Simulation summary

| Crystal | Space group | Method | Formation energy from the elements [eV per atom] |
|---|---|---|---|
| SrIn2O4 | Pnma | r2SCANh | -2.24 |